DFT results

Q: What does DFT-r2SCAN give for a Ga atom (bonded to 4 O; 3.16 Å from the defect) at interstitial H (charge +1; as a hydroxyl; nearest metals Ga at 2.3 Å, Zn at 2.6 Å, Ga at 2.9 Å, In at 3.1 Å and Ga at 3.2 Å) in amorphous In-Ga-Zn-O (In:Ga:Zn = 2:2:1) (remark: not checked against measurements; a learned potential made the glass; includes a lasting rearrangement of the glass; without the cell's charged background, about 0.2 eV higher per unit of positive charge; with the core hole its sign may differ)?
A: The initial-state Ga 1s core-level shift (CLS) from the mean Ga binding energy in the defect-free film is 0.41 eV and the initial-state ΔBE(Ga 1s) vs. the same atom without the defect is -0.05 eV.

Q: What does DFT-r2SCAN give for a Ga atom (bonded to 5 O; 2.67 Å from the defect) at an O vacancy holding one H (charge -1; as H on metal; the missing O was bonded to 3 Ga; nearest metals Ga at 1.5 Å, Ga at 1.7 Å, Ga at 2.1 Å, Ga at 3.2 Å and Ga at 3.4 Å) in gallium zinc oxide (amorphous, 5 Ga per 1 Zn) (remark: not checked against measurements; a learned potential made the glass; metals trap two of the electrons, and in HSE06 such forms are almost never as stable as charge +1; without the cell's charged background, about 0.2 eV higher per unit of positive charge; with the core hole its sign may differ)?
A: The initial-state Ga 1s core-level shift (CLS) from the mean Ga binding energy in the defect-free film is -0.34 eV and the initial-state ΔBE(Ga 1s) vs. the same atom without the defect is -0.22 eV.

Q: What does DFT-r2SCAN give for a Ga atom (bonded to 4 O; 2.83 Å from the defect) at interstitial H (charge -1; as H on metal; nearest metals Zn at 1.8 Å, In at 1.9 Å, In at 2.8 Å, Ga at 2.8 Å and In at 3.1 Å) in a-InGaZnO4 (low density, 5.24 g/cc) (remark: not checked against measurements; a learned potential made the glass; usually not the lowest form at this charge; without the cell's charged background, about 0.2 eV higher per unit of positive charge; with the core hole its sign may differ)?
A: The initial-state Ga 1s core-level shift (CLS) from the mean Ga binding energy in the defect-free film is 0.23 eV and the initial-state ΔBE(Ga 1s) vs. the same atom without the defect is 0.10 eV.

Q: What does DFT-r2SCAN give for a Ga atom (bonded to 4 O; 3.85 Å from the defect) at an O vacancy (charge 0; the missing O was bonded to 2 In and 2 Ga; nearest metals In at 1.9 Å, Ga at 2.2 Å, In at 2.3 Å, Ga at 2.4 Å and In at 2.9 Å) in amorphous In-Ga-Zn-O (In:Ga:Zn = 3:2:1) (remark: not checked against measurements; a learned potential made the glass; with the core hole its sign may differ)?
A: The initial-state Ga 1s core-level shift (CLS) from the mean Ga binding energy in the defect-free film is 0.54 eV and the initial-state ΔBE(Ga 1s) vs. the same atom without the defect is 0.25 eV.